Calculated properties

Formula & Space group & System & Functional & Remark & Result \\
\hline
amorphous GaZnO_x (Ga/Zn = 2/1) & - & O atom (bonded to 2 Ga and 1 Zn; 2.64 Å from the defect) at an O vacancy holding one H (charge +1; as H on metal; the missing O was bonded to 3 Ga; nearest metals Ga at 1.6 Å, Ga at 2.7 Å, Ga at 3.2 Å, Ga at 3.4 Å and Zn at 3.4 Å) & HSE06 on r2SCAN geometries & such values missed their lab check; a learned potential made the glass & electric quadrupole coupling constant C_Q of the O-17 nucleus 4.55 MHz \\
W replacing Ga, plus added H, near the interface of an amorphous Al2O3 layer on amorphous InGa3Zn2O8 & - & depth in a-InGa3Zn2O8 = 6.4 Å, relative to interface 1 & HISS & one site in one model; includes a wider rearrangement of the stack; an unsure charge correction; not checked against measurements & (+4/+3) charge transition level above the VBM of amorphous InGa3Zn2O8 2.71 eV \\
zircon-type hafnium(IV) silicate & - & pair made of a N-on-O substitution and a Si-on-Hf antisite defect, charge +1, atom: O with 1 N at 1.52 Å, 1 Si at 1.70 Å and 1 Hf at 2.29 Å, 1.5 Å from the defect & PBEsol ΔSCF on r2SCAN geometries & such values missed their lab check & O 1s BE shift vs. pristine crystal 2.17 eV \\
additional N atom in a-Ru37Ta37N26 & - & in one cell, at the highest saddle of the easiest endless path, with nearby atoms Ta 2.00, Ru 2.08, Ru 2.08, Ta 2.32, Ta 2.35 Å away, without zero-point energy & r²SCAN & not checked against measurements; exchange with the host's own atoms wasn't searched, and may be easier; for H in metallic glasses such barriers are mostly above the measured ones; a learned potential made the glass & permeation activation energy E_P per atom with respect to N2 gas 0.96 eV; activation energy of the diffusion coefficient 2.41 eV \\
(110)-oriented MgF2 surface & - & ligand transfer F* + SiCl4 → Cl* + SiFCl3, which hands Cl to a top Mg atom (originally bonded to 5 F), lateral cell area of 1.58 nm² & ωB97M-V//r2SCAN+rVV10 & not checked against measurements & binding energy of the reactant on the surface before reaction (negative if bound) -0.71 eV; reaction energy from the separated reactants to the adsorbed products, before desorption -0.42 eV \\
solid Lu(hmds)(C10H9)2 (C10H9 has SMILES Cc1cc2cccc[c-]2c1) & - & hypothetical molecular crystal built by substitution into the Gd analogue's structure, P21/c, 4 f.u. per primitive cell & PBE0-D4//rev-vdW-DF2 & the same calculation in rev-vdW-DF2 missed its lab check on differences between like compounds & magnitude of the static lattice energy (vibrations neglected) 127.8 kJ mol⁻¹; approximate solid-to-gas enthalpy change at 298 K (static energy change − 2RT) 122.8 kJ mol⁻¹; D4 London dispersion contribution to the sublimation energy (no vibrations) 153.2 kJ mol⁻¹ \\
clean GaN(10-10) surface & - & surface Ga atom (bonded to 3 N, and to N of the adsorbate; 0.1 Å below the adsorbate-free surface's top heavy atom) beside reacted NF3 (split into N2 (with N from the slab, on Ga) and 3 × F (on Ga)), surface concentration Γ = 1.01 nm⁻² & r2SCAN ΔSCF on r2SCAN+rVV10 geometries & its lab check passed, but had no case like this; its calibration, in a metal, may not carry over; other products may be lower & Ga 2p3/2 BE (vs. E_vac of the adsorbate-free surface, one-point calibration to experiment) 1122.75 eV \\
amorphous InGaO_x (In/Ga = 1/2) & - & O atom (bonded to 3 In and 1 Ga; 2.61 Å from the defect) at an O vacancy holding one H (charge -1; as H on metal; the missing O was bonded to 2 Ga; nearest metals Ga at 1.4 Å, Ga at 1.7 Å, Ga at 2.6 Å, In at 2.9 Å and In at 3.5 Å) & r²SCAN & not checked against measurements; a learned potential made the glass; metals trap two of the electrons, and in HSE06 such forms are almost never as stable as charge +1; without the cell's charged background, about 0.2 eV higher per unit of positive charge; with the core hole its sign may differ & initial-state O 1s core-level binding energy shift relative to the O average in the defect-free film 0.35 eV; initial-state O 1s core-level binding energy shift relative to the same atom in the defect-free structure -0.23 eV \\
F-covered AlN(0001) (3 F per 4 topmost Al) & - & surface F atom (bonded to Al, and to Si of the adsorbate; 0.1 Å below the adsorbate-free surface's top heavy atom) beside intact adsorbed SiCl4, surface concentration Γ = 1.00 nm⁻² & r2SCAN+rVV10 & the slab has an unscreened polarization field; at best metastable, as a reacted form is lower; a bond of the surface opens & F–Al bond length 1.86 Å; bond length between surface F and adsorbate Si 1.67 Å \\
the gas-phase ligand exchange Al(C2H5)2(CH3) + Zn(C2H5)2 → Al(C2H5)3 + Zn(C2H5)(CH3) & - & - & ωB97X-D3(BJ) & - & r(Al–C) for the bond formed in the first product 1.96 Å; first-product Mayer bond order for the newly created Al–C bond 1.03; partial atomic charge (Hirshfeld) on Al in product 1 0.57 e; length of the newly formed Zn–C bond in the second product 1.94 Å; second-product Mayer bond order for the newly created Zn–C bond 1.01; Hirshfeld charge of the zinc atom in the second product 0.48 e \\
amorphous In-Ga-Zn oxide (In:Ga:Zn = 2:1:3) & - & In atom (bonded to 5 O and 1 H; to 6 O without the defect; 1.93 Å from the defect) at an O vacancy holding two H (charge 0; as two H on metals; the missing O was bonded to 2 In and 2 Zn; nearest metals In at 2.2 Å, In at 2.2 Å, Zn at 2.4 Å, Zn at 3.1 Å and Zn at 3.1 Å) & LAK on r2SCAN geometries & such values missed their lab check, which had only other elements; a learned potential made the glass & quadrupole coupling constant C_Q of ¹¹⁵In -120 MHz \\
ruthenium monosilicide & Pm-3m & vacancy-mediated migration of Ge, Si-site substitutional–vacancy pair, vacancy also on the Si site & PBEsol on r2SCAN geometries & the same calculation in r2SCAN missed its lab check & E_a for diffusion at constant c_v 1.90 eV \\
alpha-AlF3 (01-12) slab with one surplus AlF3 formula unit on the surface & - & ligand transfer F* + B(CH3)3 → CH3* + BF(CH3)2, which hands CH3 to the added Al atom (originally bonded to 5 F), lateral cell area of 1.92 nm² & RPBE//r2SCAN+rVV10 & not checked against measurements; the product has a lower form & energy of reaction between the separated reactants and the separated products 0.14 eV; reaction energy of the product desorption step -0.25 eV \\
(101)-oriented α-cristobalite SiO2 with a single-silanol surface concentration of 4.9 × 10¹⁴ cm⁻² & - & Ru atom (in HORu; bonded to O, and to O of the surface) of the adsorbed product of the step O-Ru(C5H5)* + H2O + H2O → O-Ru(OH)* + CpH + H2O (earlier: RuCp2 binds at O-H and loses Cp as CpH), surface concentration Γ = 0.61 nm⁻² & r2SCAN ΔSCF on r2SCAN+rVV10 geometries & not checked against measurements; the product may have lower forms; about the mean of a spin-split line; functionals disagree widely; less sure for a transition metal in a compound & initial-state part of the Ru 3d5/2 shift (relative to Ru bonded to 10 C in gaseous RuCp2) 2.19 eV \\
Si–O bond rupture in Si(OH)3-OH on reaction with H3PO4 in aqueous medium & - & associative attack at 1 molar etchant, with 2 more water molecules included explicitly & LC-ωPBE-D3(BJ)/SMD//B3LYP-D4 & this method missed its lab check & Gibbs free energy of the reactant complex relative to the separated reactants at 25 °C 14.9 kJ mol⁻¹; G(TS1) − G(separated reactants) for Si–O formation at 25 °C 44.5 kJ mol⁻¹; G_rel of the 1st intermediate (adduct, T = 25 °C, referenced to separated reactants) 39.7 kJ mol⁻¹; G(TS2) − G(separated reactants) for H transfer at 25 °C 51.1 kJ mol⁻¹; G_rel of intermediate 2 (adduct, 25 °C, reference: reactants at infinite separation) 40.7 kJ mol⁻¹; relative Gibbs energy of TS3 (Si-O scission, 25 °C, separated reactants = 0) 43.3 kJ mol⁻¹ \\
pristine Ru(0001) slab & - & band of the antisymmetric deformation of CH3 bonded to N (mixed with the umbrella of CH3 bonded to N; the higher in wavenumber of 2 such; 2 modes per cell) at the reacting site after the step SiMe3* → SiMe2* + Me* (earlier: SiMe3(NMe2) dissociates at its bond to NMe2), lateral cell size 1.0 nm² & r2SCAN+rVV10 & the product may have lower forms & share of the assigned vibration in the band 75 % \\
amorphous In-Ga-Zn oxide (In:Ga:Zn = 4:2:3) & - & In atom (with a share of the trapped electrons; neighbours O at 2.13, 2.17 and 2.25 Å; nearest metal In at 2.95 Å; 1.88 Å from the defect) at an O vacancy with one H 3.5 Å away (charge -1; as H on metal; the missing O was bonded to 3 In and 1 Zn; the metals nearest to the vacant site are In at 1.9 Å, In at 2.2 Å, In at 2.2 Å, In at 2.4 Å and Zn at 2.9 Å) & LAK ΔSCF on r2SCAN geometries & not checked against measurements; a learned potential made the glass; it may ionize in a larger cell; metals trap two of the electrons, and in HSE06 such forms are almost never as stable as charge +1; without the cell's charged background, about 0.2 eV higher per unit of positive charge & In 3d core-level shift (CLS) from the mean In binding energy in the pristine film -0.51 eV \\
the aqueous cleavage of the Si-O bond of Si(OH)2-O in the ring Si(OH)2O(SiH2O)3 (a cluster model of SiO2) by H2PO4⁻ & - & 3 further explicit waters, etchant at 1 mol/L, an alternative to the lowest path found, associative path & ωB97M-V/SMD//B3LYP-D4 & this method missed its lab check & Gibbs free energy barrier at 25 °C (largest rise from the reactants or any preceding minimum) 74.5 kJ mol⁻¹ \\
the first transition state in the aqueous cleavage of the Hf-O bond of Hf(OH)3-OSi(OH)3 (a cluster model of a silicate of Hf) by HF & - & 3 further explicit waters, etchant at 1 mol/L, a path on which the metal first binds the new group; at this point: Hf-F forms & ωB97M-V/SMD//B3LYP-D4 & - & Wiberg bond order (WBO) of the hafnium–oxygen bond to the leaving group 0.69; WBI(Hf–F, forming) 0.11 \\
vacant O site near the boundary between HfO2 and GaN(0001) & - & 1.9 Å inside the a-HfO2 layer, measured from interface 2 with the N-face (000-1) of GaN, site bonded to 2 Hf atoms & HSE & one site in one model; this method missed its lab check & one third of the trace of the 177Hf hyperfine tensor A, atom with the most spin, charge state -1 199.0 MHz \\
a shorted capacitor of polar (Pca21) Hf0.5Zr0.5O2 (001) between Mo(110) electrodes & - & 8 cation planes thick, ordered alloy, bcc Mo strained to fit the film, abrupt single-domain model, polarization counted from cubic fluorite, with W in place of the metal of the electrode's first plane at its top interface, polarized away from the top interface & r2SCAN+rVV10 & not checked against measurements & shift of the electron Schottky barrier at the upper interface relative to the unmodified interface -0.05 eV \\
Cu & Fm-3m & cleavage through a sheet of Al on Cu sites in the (111) plane, 2.01 Al per nm² or 1 per 9 primitive cells of the plane, neutral cell, cut between atomic planes 2.06 Å apart, with Al in the crystal before cleaving & r²SCAN & - & net Bader charge of aluminum 1.70 e; shortest Al-Cu interatomic distance 2.535 Å; out-of-plane expansion at the sheet 0.04 Å \\
SiC & F-43m & cleavage on the (100) plane, cut between atomic planes 1.09 Å apart, with Si outermost on one side and C on the other & r²SCAN & - & largest magnetic moment on any atom after rigid separation by 0.8 Å 0.14 Bohr magnetons; largest magnetic moment on any atom after rigid separation by 1.4 Å 0.20 Bohr magnetons; largest magnetic moment on any atom after rigid separation by 1.9 Å 0.52 Bohr magnetons; largest magnetic moment on any atom after rigid separation by 2.6 Å 0.56 Bohr magnetons; largest magnetic moment on any atom after rigid separation by 3.6 Å 0.57 Bohr magnetons \\
AlAs & F-43m & in tension along [210], other stresses relaxed & r²SCAN & - & ΔV/V_0 at 1% tensile strain 0.5 %; ΔV/V_0 at 2.5% tensile strain 1.1 %; ΔV/V_0 at 5% tensile strain 2.3 %; ΔV/V_0 at 7.5% tensile strain 3.3 %; ΔV/V_0 at 10% tensile strain 4.5 %; ΔV/V_0 at 12.5% tensile strain 5.4 % \\